Computed values

Formula & Symmetry & Case & Functional & Remark & Result & measured \\
\hline
Bi₂Te₃ & R3̄m, no. 166 & biaxial ε∥ = -1%, (0001) plane & HSE03 & - & calculated electronic band gap 0.51 eV & unstrained Bi2Te3 (rhombohedral, R-3m): band gap = 0.14 eV \\
Sn₂GeSi & P3m1, no. 156 & at p = 1.5 GPa & RPBE & - & frequency of the lowest Γ-point optical mode (negative values denote imaginary frequencies) 39.20 cm^-1 & - \\
ScTaPd2Si2 & R3m & - & GGA-PBEsol & doubtful: it includes the strain energy of another functional's geometry & E_form -0.62 eV/atom & - \\
HgF₂ & P4₂/mnm, no. 136 & - & LDA & doubtful: it relaxed to a cell whose proportions differ from the given one's by over 8%; without LO-TO splitting & highest-frequency Γ mode without LO–TO splitting 490 cm^-1 & - \\